[HSE06] (Sr, Si)-codoped w-GaN with Sr on 8.33% and Si on 8.33% of cation sites, σ = 0, single SQS configuration, Ga40Sr4Si4N48 (remark: not checked against measurements): electromechanical coupling kt² = 1.9 %
[transition-state theory on r²SCAN+rVV10] otherwise Br-covered Si(001)-2×1, reaction SiH2Cl2(g) → SiH2Cl* + Cl* (dissociative adsorption) at the two atoms of one dimer (bare Si and bare Si), 2.36 nm² cell (remark: this method missed its lab check on barriers): log10 of the rate constant of crossing the barrier in s⁻¹ (from the adsorbed state, 800 °C) = 11.8, log10 of the rate constant of crossing the barrier in s⁻¹ (from the adsorbed state, 1000 °C) = 11.9